DFT results

Compound  Space group  System  Method  Remark  Valence band maximum below the vacuum level [eV]
Sc4InN5  Immm  (010) surface, 4.5 Å film  DFT (PBEsol)  -  3.90
(11-20)-oriented Ga3As2Sb surface  P3m1  4.1 Å film  hybrid DFT (HSE06)  -  5.49
(010)-oriented GeSc2Se2Te2 surface  Imm2  8.5 Å film  HSEsol  -  5.19
(10-10)-oriented wurtzite AlP surface  P6_3mc  16.7 Å film  r2SCAN+rVV10  -  5.91
W2MoS5Se  Cm  freestanding sheet, 2 layers  rev-vdW-DF2  doubtful  5.57
CoS2  Pa-3  (001) surface, 5.4 Å film  DFT (PBEsol)  -  4.89
(10-10)-oriented alpha-Li3N surface  -  12.5 Å film  HSE06@PBE  -  3.62
GdO  F-43m  (110) surface, 7.6 Å film  DFT (PBE)  not the ground state  2.89
GaN  -  (10-10) thin film, about 8 Å thick, with In for the outermost Ga  SCAN  -  4.97
thortveitite-type In2Ge2O7  C2/m  (110) surface, 5.3 Å film  DFT-LDA  -  7.48
(10-10)-oriented Ga3Al3As2PSb3 surface  P31m  6.3 Å film  HSE06@PBE  -  5.36
2H-SiC  P63mc  (10-10) surface, 13.3 Å film, hydrogen-capped  DFT (r2SCAN)  -  5.14